Calculated properties

AM05 run on trigonal C3HfTi2 [P-3m1, No. 164], P = 10 GPa finished: theoretical band gap E_g = 0.00 eV
LDA+SOC run on tetragonal ordered Mg0.5Zn0.5S0.5Se0.5 [P-4m2, No. 115], +1% (001) biaxial strain finished: theoretical band gap E_g = 1.78 eV